- alpha-Ga₂O₃, boron atom occupying an oxygen lattice site (BO): DD-RSH-CAM (remark: a lower state may be missing; the host's gap may be too wide) trap level E_t − E_v (+1/+3) 5.26 eV, trap depth E_c − E_t (+1/+3) 0.65 eV, trap level E_t − E_v (-2/+1) 5.28 eV, trap depth E_c − E_t (-2/+1) 0.62 eV
- enolic acetylacetone (acacH) on clean Ti(0001), adsorbed as the whole molecule, 0.84 per square nanometre: rev-vdW-DF2 (remark: the same calculation in r2SCAN+rVV10 missed its lab check; the program warned about an electronic state; at best metastable, as a reacted form is lower in r2SCAN+rVV10) E_slab+ads − E_slab − E_ads,free -4.38 eV
- Cu2O(100) with 5.6 bridging OH per nm² (a model of copper's native oxide) versus amorphous SiO2 with 4.1 OH per nm², initial uptake of tricarbonyl(trimethylenemethane)ruthenium after the inhibitor butanethiol (100 Pa; a full layer wherever it stays), precursor at 10 Pa: transition-state theory on HSE06-D3(BJ)//r²SCAN+rVV10 (no better than guessing on published processes) (remark: r2SCAN+rVV10 missed its lab check on sticking probabilities; first steps on ideal surfaces, not a film's selectivity; one patch of a glass that a learned potential made; the reference surface relaxed to a lower form; the slab has a lower form; this approach missed its lab check on selectivity; uptake on oxidised Cu may be too low) log₁₀ of the uptake selectivity ratio, oxidized Cu over SiO₂, at 150 °C -69.1
- initially bare Ir(111), after adsorbing 5.2 I per nm², removal of one surface atom as IrI3(g), 0.76 nm² cell: RPBE//r²SCAN+rVV10 (remark: not checked against measurements; an upper bound) ΔE_rem (minimum over sites found, any ligands supplied by the surface) 6.12 eV
- Ta₃B₂ (P4/mbm, no. 127), after r2SCAN structural relaxation: HSE06 + Boltzmann transport with a constant mean free path (remark: the same calculation in r2SCAN missed its lab check) initial slope dρ_H/dB of the ordinary Hall resistivity for B ∥ a at 295 K (negative if electron-like) 2.77 ×10⁻¹⁰ m³/C, ordinary weak-field Hall coefficient at 295 K with the field along the c axis (negative for electron-like carriers) 3.29 ×10⁻¹⁰ m³/C, orientationally averaged weak-field ordinary Hall coefficient at 295 K 2.94 ×10⁻¹⁰ m³/C
- slab model of the monoclinic Hf₀.₅Zr₀.₅O₂ (011) surface (P21/c, free-standing, 8 cation layers), Hf and Zr alternating plane by plane, 3 surface O swapped for 2 F apiece on each side of a cell of area 38 Å²: r²SCAN+rVV10 (remark: not checked against measurements) avg. cation Bader charge, cation layer no. 1 from higher-vacuum-level surface 2.74 e, avg. cation Bader charge, cation layer no. 2 from higher-vacuum-level surface 2.69 e, avg. cation Bader charge, cation layer no. 3 from higher-vacuum-level surface 2.66 e, avg. cation Bader charge, cation layer no. 4 from higher-vacuum-level surface 2.66 e, avg. cation Bader charge, cation layer no. 5 from higher-vacuum-level surface 2.66 e, avg. cation Bader charge, cation layer no. 6 from higher-vacuum-level surface 2.66 e
- MoSi₂ (I4/mmm, no. 139), C11b crystal stretched along [001] under a constant background P = −2 GPa, stress and strain given as increments from the hydrostatic state, all other stress increments relaxed to zero: r²SCAN (remark: not checked against measurements; in r2SCAN an instability sets in before the peak) ideal tensile strength (first maximum of the true stress) 36.1 GPa, engineering strain corresponding to the ideal tensile strength 17.5 %
- rutile TiO2 with 4 interstitial H and 1 Ti vacancy in 8 formula units, stress-free P1 cell, most stable atomic arrangement found, axes from the ideal rutile unit cell (a ≤ b): GGA-PBEsol (remark: the same calculation in r2SCAN+rVV10 missed its lab check; the cell is polar, so this may be a frozen ferroelectric's response; undoped rutile TiO2 comes out much too soft) soft TO mode frequency for E ∥ a 99 cm⁻¹, b-axis soft-mode frequency 88 cm⁻¹, soft-mode frequency ω_s in the c direction 158 cm⁻¹, soft-mode fraction of the ionic dielectric tensor component ε_ion,aa 0.20, ratio of the soft-mode dielectric strength to the ionic permittivity along b 0.37, soft-mode fraction of the ionic dielectric constant along c 0.17
- amorphous multicomponent oxide with In, Ga and Zn cations in a mole ratio of 4:2:3, H atom (of a hydroxyl; nearest O at 0.996 and 1.60 Å; its O has Zn at 2.12 Å (which has 5 O), In at 2.24 Å (6 O), In at 2.31 Å (6 O)) at interstitial H (charge -1; as a hydroxyl; nearest metals In at 2.3 Å, In at 2.5 Å, Zn at 2.5 Å, In at 2.6 Å and In at 2.8 Å): r²SCAN (remark: such values missed their lab check, which had only other elements; a learned potential made the glass; metals trap two of the electrons, and in HSE06 such forms are almost never as stable as charge +1) ²H quadrupole coupling constant C_Q 0.193 MHz, electric field gradient asymmetry parameter 0.08
- amorphous HfO₂ film surface with an areal OH density of 6.7/nm², reaction O-H* + HfCp(NMe2)3 → O-Hf(NMe2)3* + CpH (HfCp(NMe2)3 = (cyclopentadienyl)tris(dimethylamido)hafnium), 1.19 nm² supercell: r²SCAN+rVV10 (remark: this method missed its lab check on barriers; a higher saddle may lie on the way; crowded by its periodic images; includes a rearrangement of the surface; one patch of a glass that a learned potential made; other bonds change too) energy barrier with respect to the adsorbed state 1.15 eV
- clean (010) surface of orthorhombic NiSi (Pnma, b < a and b < c), reaction MoCl5 → MoCl4* + Cl* at a full inhibitor layer of aniline (bound by aniline → C6H6N* + H*; 2.7 per nm²), less one molecule per cell,, 10 Pa gas pressure, 1.13 nm² cell: transition-state theory on r²SCAN+rVV10 (remark: not checked against measurements; an upper limit; other bonds change too; the slab has a lower form; with estimated vibrations) log10 of the net rate per site in s⁻¹ at 250 °C, ignoring competing reactions 4.1, log10 of the net rate per site in s⁻¹ at 400 °C, ignoring competing reactions 4.1, log10 of the net rate per site in s⁻¹ at 550 °C, ignoring competing reactions 4.0
- WOCl4 adsorbed on bare Si(100), with buckled dimers (p(2×2)), coverage 0.85 per nm², reacted: split into WOCl2 (on Si) and 2 × Cl (on Si), 2 W-Cl bonds opened: ωB97M-V//r²SCAN+rVV10 (remark: the same calculation in r2SCAN+rVV10 missed its lab check; other products may be lower) reaction energy for chemisorption from the gas, with reaction at the surface (negative = exothermic) -4.99 eV